Computed values

DFT-HSE06 run on Al4InN2Sb3 in #160 (remark: doubtful) finished: DOS near EF (about ±0.2 eV) = 0.136 states/eV per atom
DFT-r2SCAN run on HfAlNaO4 in #82, same cell size and shape as NaAlVO4 finished: lowest optical phonon frequency at Γ (imaginary shown as negative) = 162.4 cm^-1